r²SCAN+U run on strontium lanthanum vanadium oxide Sr3LaV4O12 in I4/m finished: states at the Fermi level per eV per atom of its element (Sr 4d) = 0.007, states at the Fermi level per eV per atom of its element (La 5d) = 0.008, states at the Fermi level per eV per atom of its element (La 4f) = 0.005, states at the Fermi level per eV per atom of its element (V 3d) = 0.29, states at the Fermi level per eV per atom of its element (O 2p) = 0.028
r²SCAN+rVV10 run on Y-Ag-Bi compound Y2AgBi4 in P-4m2 finished: states at the Fermi level per eV per atom of its element (Y 4d) = 0.39, states at the Fermi level per eV per atom of its element (Ag 4d) = 0.076, states at the Fermi level per eV per atom of its element (Bi 6s) = 0.028, states at the Fermi level per eV per atom of its element (Bi 6p) = 0.50
r2SCAN run on indium tin oxide In15SnO24 in C2 finished: states at the Fermi level per eV per atom of its element (In 5s) = 0.028, states at the Fermi level per eV per atom of its element (In 5p) = 0.013, states at the Fermi level per eV per atom of its element (Sn 5s) = 0.048, states at the Fermi level per eV per atom of its element (Sn 5p) = 0.007, states at the Fermi level per eV per atom of its element (O 2p) = 0.013
r2SCAN run on CaPd2Ga3 in P6/mmm finished: states at the Fermi level per eV per atom of its element (Ca 3d) = 0.34, states at the Fermi level per eV per atom of its element (Pd 4d) = 0.18, states at the Fermi level per eV per atom of its element (Ga 4s) = 0.061, states at the Fermi level per eV per atom of its element (Ga 4p) = 0.32
r2SCAN run on Pd8Au2Ge in C2/m finished: states at the Fermi level per eV per atom of its element (Pd 4d) = 0.69, states at the Fermi level per eV per atom of its element (Au 5d) = 0.17, states at the Fermi level per eV per atom of its element (Ge 4s) = 0.072, states at the Fermi level per eV per atom of its element (Ge 4p) = 0.16
r2SCAN run on Nb3Si2 in P4/mbm finished: states at the Fermi level per eV per atom of its element (Nb 4d) = 0.96, states at the Fermi level per eV per atom of its element (Si 3p) = 0.12
r2SCAN run on Y2Ag2Al3 in C2/m finished: states at the Fermi level per eV per atom of its element (Y 4d) = 0.67, states at the Fermi level per eV per atom of its element (Ag 4d) = 0.057, states at the Fermi level per eV per atom of its element (Al 3p) = 0.30
r2SCAN run on Eu-Sn compound EuSn3 in Pm-3m finished: states at the Fermi level per eV per atom of its element (Eu 5d) = 0.21, states at the Fermi level per eV per atom of its element (Eu 4f) = 0.26, states at the Fermi level per eV per atom of its element (Sn 5s) = 0.030, states at the Fermi level per eV per atom of its element (Sn 5p) = 0.21
r2SCAN run on Ni-Ga compound NiGa2 in I4/mmm finished: states at the Fermi level per eV per atom of its element (Ni 3d) = 0.39, states at the Fermi level per eV per atom of its element (Ga 4s) = 0.044, states at the Fermi level per eV per atom of its element (Ga 4p) = 0.27
r2SCAN run on Nb-W-Zn compound NbWZn4 in F-43m finished: states at the Fermi level per eV per atom of its element (Nb 4d) = 0.63, states at the Fermi level per eV per atom of its element (W 5d) = 0.67, states at the Fermi level per eV per atom of its element (Zn 3d) = 0.017
r2SCAN run on SrNi4B4 in P42/n finished: states at the Fermi level per eV per atom of its element (Sr 4d) = 0.25, states at the Fermi level per eV per atom of its element (Ni 3d) = 0.49, states at the Fermi level per eV per atom of its element (B 2p) = 0.25
r2SCAN run on palladium boride Pd3B in Imm2 finished: states at the Fermi level per eV per atom of its element (Pd 4d) = 0.22, states at the Fermi level per eV per atom of its element (B 2p) = 0.22
r²SCAN+rVV10 run on yttrium zinc telluride Y4ZnTe3 in Cmmm finished: states at the Fermi level per eV per atom of its element (Y 4d) = 0.50, states at the Fermi level per eV per atom of its element (Zn 3d) = 0.009, states at the Fermi level per eV per atom of its element (Te 5s) = 0.002, states at the Fermi level per eV per atom of its element (Te 5p) = 0.067
r2SCAN run on BaSrPd4Si2 in P-6m2 finished: states at the Fermi level per eV per atom of its element (Ba 5d) = 0.52, states at the Fermi level per eV per atom of its element (Sr 4d) = 0.35, states at the Fermi level per eV per atom of its element (Pd 4d) = 0.26, states at the Fermi level per eV per atom of its element (Si 3p) = 0.66
r2SCAN run on Fe-Rh-Pd-Pt compound Fe4Rh2Pd2Pt in C2/m finished: states at the Fermi level per eV per atom of its element (Fe 3d) = 0.61, states at the Fermi level per eV per atom of its element (Rh 4d) = 0.57, states at the Fermi level per eV per atom of its element (Pd 4d) = 0.29, states at the Fermi level per eV per atom of its element (Pt 5d) = 0.27
r2SCAN run on Hf7As2P2 in Imm2 finished: states at the Fermi level per eV per atom of its element (Hf 5d) = 0.70, states at the Fermi level per eV per atom of its element (As 4s) = 0.009, states at the Fermi level per eV per atom of its element (As 4p) = 0.099, states at the Fermi level per eV per atom of its element (P 3p) = 0.082
r2SCAN run on Y4IrSeS2 in P2/m finished: states at the Fermi level per eV per atom of its element (Y 4d) = 0.98, states at the Fermi level per eV per atom of its element (Ir 5d) = 0.28, states at the Fermi level per eV per atom of its element (Se 4p) = 0.090, states at the Fermi level per eV per atom of its element (S 3p) = 0.083
r2SCAN run on Y-Ga-Sn compound Y2Ga2Sn in P4/mbm finished: states at the Fermi level per eV per atom of its element (Y 4d) = 0.52, states at the Fermi level per eV per atom of its element (Ga 4s) = 0.016, states at the Fermi level per eV per atom of its element (Ga 4p) = 0.14, states at the Fermi level per eV per atom of its element (Sn 5s) = 0.051, states at the Fermi level per eV per atom of its element (Sn 5p) = 0.13
r2SCAN run on Ca-Ni-Sn compound Ca3Ni7Sn2 in R-3m finished: states at the Fermi level per eV per atom of its element (Ca 3d) = 0.16, states at the Fermi level per eV per atom of its element (Ni 3d) = 0.57, states at the Fermi level per eV per atom of its element (Sn 5s) = 0.026, states at the Fermi level per eV per atom of its element (Sn 5p) = 0.32
r2SCAN run on scandium palladium antimonide ScPd6Sb2 in C2/m finished: states at the Fermi level per eV per atom of its element (Sc 3d) = 0.45, states at the Fermi level per eV per atom of its element (Pd 4d) = 0.28, states at the Fermi level per eV per atom of its element (Sb 5s) = 0.085, states at the Fermi level per eV per atom of its element (Sb 5p) = 0.45
r2SCAN run on Sc6MgPt5 in Immm finished: states at the Fermi level per eV per atom of its element (Sc 3d) = 0.67, states at the Fermi level per eV per atom of its element (Pt 5d) = 0.24
r2SCAN run on Ir-Ga-Al compound IrGa2Al6 in P-62m finished: states at the Fermi level per eV per atom of its element (Ir 5d) = 0.19, states at the Fermi level per eV per atom of its element (Ga 4s) = 0.021, states at the Fermi level per eV per atom of its element (Ga 4p) = 0.24, states at the Fermi level per eV per atom of its element (Al 3p) = 0.17
r2SCAN run on niobium rhenium silicide NbReSi in Ima2 finished: states at the Fermi level per eV per atom of its element (Nb 4d) = 0.59, states at the Fermi level per eV per atom of its element (Re 5d) = 0.54, states at the Fermi level per eV per atom of its element (Si 3p) = 0.073
r2SCAN run on Hf6FeGa2 in P-62m finished: states at the Fermi level per eV per atom of its element (Hf 5d) = 1.09, states at the Fermi level per eV per atom of its element (Fe 3d) = 0.86, states at the Fermi level per eV per atom of its element (Ga 4s) = 0.019, states at the Fermi level per eV per atom of its element (Ga 4p) = 0.28
r2SCAN run on Ca-Au-Ga compound Ca2Au5Ga4 in Fmmm finished: states at the Fermi level per eV per atom of its element (Ca 3d) = 0.36, states at the Fermi level per eV per atom of its element (Au 5d) = 0.086, states at the Fermi level per eV per atom of its element (Ga 4s) = 0.065, states at the Fermi level per eV per atom of its element (Ga 4p) = 0.40
r²SCAN+rVV10 run on Y5SbSe5 in C2/m finished: states at the Fermi level per eV per atom of its element (Y 4d) = 0.55, states at the Fermi level per eV per atom of its element (Sb 5s) = 0.003, states at the Fermi level per eV per atom of its element (Sb 5p) = 0.081, states at the Fermi level per eV per atom of its element (Se 4p) = 0.054
r2SCAN run on Ti-Fe-Al compound TiFe6Al6 in Immm finished: states at the Fermi level per eV per atom of its element (Ti 3d) = 0.76, states at the Fermi level per eV per atom of its element (Fe 3d) = 0.49, states at the Fermi level per eV per atom of its element (Al 3p) = 0.12
r2SCAN run on Ru-Pd-Pt compound RuPdPt2 in P4/mmm finished: states at the Fermi level per eV per atom of its element (Ru 4d) = 1.86, states at the Fermi level per eV per atom of its element (Pd 4d) = 1.01, states at the Fermi level per eV per atom of its element (Pt 5d) = 0.90
r2SCAN run on lithium germanide LiGe in I41/a finished: states at the Fermi level per eV per atom of its element (Ge 4s) = 0.017, states at the Fermi level per eV per atom of its element (Ge 4p) = 0.072
r2SCAN run on lanthanum palladium gold germanide La2Pd4AuGe3 in P-4m2 finished: states at the Fermi level per eV per atom of its element (La 5d) = 0.79, states at the Fermi level per eV per atom of its element (La 4f) = 0.093, states at the Fermi level per eV per atom of its element (Pd 4d) = 0.31, states at the Fermi level per eV per atom of its element (Au 5d) = 0.15, states at the Fermi level per eV per atom of its element (Ge 4s) = 0.051, states at the Fermi level per eV per atom of its element (Ge 4p) = 0.64
r²SCAN+rVV10 run on La8CSe4S3 in R-3m finished: states at the Fermi level per eV per atom of its element (La 5d) = 0.65, states at the Fermi level per eV per atom of its element (La 4f) = 0.13, states at the Fermi level per eV per atom of its element (C 2p) = 0.085, states at the Fermi level per eV per atom of its element (Se 4p) = 0.065, states at the Fermi level per eV per atom of its element (S 3p) = 0.045
r2SCAN run on yttrium copper tin silicide Y2Cu2SnSi in P-6m2 finished: states at the Fermi level per eV per atom of its element (Y 4d) = 0.66, states at the Fermi level per eV per atom of its element (Cu 3d) = 0.082, states at the Fermi level per eV per atom of its element (Sn 5s) = 0.007, states at the Fermi level per eV per atom of its element (Sn 5p) = 0.19, states at the Fermi level per eV per atom of its element (Si 3p) = 0.14